Calculated properties

ScCo2TaO6 [R3]
functional: HSE12s
remark: doubtful: the cells may be in different spin or electronic states, so their differences needn't come from the stated change
cell volume per atom: 10.5 Å³ per atom